DFT-PBEsol gives Ni₂Fe₂O in Cmmm (uniaxially strained by +1.5% along [001]) a longest center-to-vertex distance in the Ni coordination polyhedron of 1.914 angstrom and an average Poisson strain of -0.440 %.
DFT-PBEsol gives vacancy-ordered double perovskite SnCs₂Cl₆ (constrained to the Tl₂SnCl₆ lattice) (remark: doubtful) a direction-averaged hole mass mh (harmonic mean) of 1.204 m_e.
DFT (LDA) gives Mo3ReS8 in P-6m2 a near-Fermi-level density of states (DOS, window half-width ≈ 0.4 eV) of 0.254 states/eV per atom.
HSE06@PBE gives AlIn₂P₃ in I4̄m2 a calculated lowest direct bandgap of 1.863 eV.